First-principles data

Within HSE06+D3, CuSi2P3 (Cmc21) is found to have a theoretical min. direct gap of 1.65 eV, a density of 3.40 g/cm^3 and a decomposition energy ΔEd (compound minus competing phases) of 9 meV/atom.